Computed values

[PET-OMat-S+D3(BJ) (machine-learned potential)] Bi4Sb2Te9 (space group Cm): formation energy = -0.19 eV per atom
[DFT (r2SCAN)] Cd2Ga2Sn3 intermetallic (space group P-1): formation energy = 0.14 eV per atom
[DFT (r2SCAN)] tetragonal Bi4Ti3O12, at a pressure of 7.5 GPa: theoretical smallest direct gap = 3.013 eV
[LAK] HfIr5In4 intermetallic (space group P4/mmm) (remark: doubtful: it includes the strain energy of another functional's geometry): formation energy = -0.39 eV per atom
[hybrid DFT (HSE06)] FeSeO4 (space group Cmcm) (remark: not the ground state; doubtful: it relaxed to a cell whose proportions differ from the given one's by over 8%): density of states within about 0.4 eV of the Fermi level = 0.028 states/eV per atom, spin polarisation near the Fermi level = -22.26 %, largest spin moment on one atom = 4.138 μB
[DFT-PBEsol] Al3BAs4 (space group R3m): volume = 20.6 Å³ per atom
[r²SCAN+D3(BJ)-ATM] C6H4BClF3AsO2 (space group C2/c): electron effective mass = 4.00 electron masses
[DFT-PBEsol] IrRuNi4Al6 intermetallic (space group I4mm): formation energy = -0.71 eV per atom